Computed values

trigonal ordered In0.5Al0.5P0.5Sb0.5 (space group P3m1), -3% biaxial strain in the (11-20) plane / DFT-PBE / density of states within about 0.2 eV of the Fermi level 0.092 states/eV per atom / energy relative to the unstrained cell 15.42 meV/atom / mean in-plane stress, positive in tension -2.858 GPa
orthorhombic Zr2RuPtNi2Si4 (space group C222) / DFT-PBE / density of states within about 0.2 eV of the Fermi level 0.500 states/eV per atom
tetragonal CoSn2 (space group I4/mcm), +3% biaxial strain in the (001) plane, other dimensions held / DFT-PBEsol / density of states within about 0.2 eV of the Fermi level 0.534 states/eV per atom / energy relative to the unstrained cell 26.51 meV/atom / mean in-plane stress, positive in tension 7.389 GPa
orthorhombic ordered Sn0.4Si0.1Ge0.5 (space group Imm2), +1.5% biaxial strain in the (001) plane / DFT (LDA) / density of states within about 0.2 eV of the Fermi level 0.060 states/eV per atom / energy relative to the unstrained cell 3.670 meV/atom / mean in-plane stress, positive in tension 1.489 GPa
trigonal CoAuCu (space group P3m1) / DFT-PBE / density of states within about 0.2 eV of the Fermi level 0.921 states/eV per atom / largest spin moment on one atom 1.863 μB
monoclinic ordered Zr0.25Ti0.75Si (space group Pm), -0.75% biaxial strain in the (001) plane / DFT (LDA) / density of states within about 0.2 eV of the Fermi level 0.308 states/eV per atom
orthorhombic Ti2NbN3 (space group Immm), +2.25% biaxial strain in the (001) plane / WC / density of states within about 0.2 eV of the Fermi level 0.435 states/eV per atom
orthorhombic Pb3Si5 (space group Pmm2), +0.5% uniaxial strain along [100] / DFT-PBEsol / density of states within about 0.2 eV of the Fermi level 0.269 states/eV per atom / energy relative to the unstrained cell 0.067 meV/atom / uniaxial stress, positive in tension 0.226 GPa
tetragonal ZrNiSi2 (space group P4/mmm) / WC / density of states within about 0.2 eV of the Fermi level 0.476 states/eV per atom
tetragonal Ti2Mo2CN (space group I-4m2) / DFT-PBE / density of states within about 0.2 eV of the Fermi level 0.804 states/eV per atom
rhombohedral CuZrH6 (space group R-3m) / DFT-PBE / density of states within about 0.2 eV of the Fermi level 0.160 states/eV per atom
IrPtAl2 (space group P4/mmm) / DFT-PBE / density of states within about 0.2 eV of the Fermi level 0.239 states/eV per atom / mean Fermi velocity 8.652 10⁵ m/s
hexagonal TaN (space group P6_3/mmc), on the lattice of MoN / DFT-PBE / density of states within about 0.2 eV of the Fermi level 0.277 states/eV per atom / mean Fermi velocity 4.863 10⁵ m/s
cubic Zr3NbC4 (space group Pm-3m) / DFT (LDA) / density of states within about 0.2 eV of the Fermi level 0.233 states/eV per atom
face-centered cubic Pd / DFT-PBE / density of states within about 0.2 eV of the Fermi level 2.247 states/eV per atom / mean Fermi velocity 2.752 10⁵ m/s / shear modulus (Hill average) 44.70 GPa / Young's modulus (Hill average) 123.4 GPa / elastic constant C11 205.7 GPa / elastic constant C12 155.1 GPa [experimental value: shear modulus 44 GPa (fcc), Young's modulus 113 GPa (fcc), C11 227 GPa (fcc, 300 K), C12 176 GPa (cubic, single crystal, 298 K, adiabatic)]
Ag3CuNi2Sn2 (space group Pm) / DFT-PBEsol (remark: doubtful: the average over energy may be far from the value at the Fermi level itself, and can even change the other way) / density of states within about 0.2 eV of the Fermi level 0.430 states/eV per atom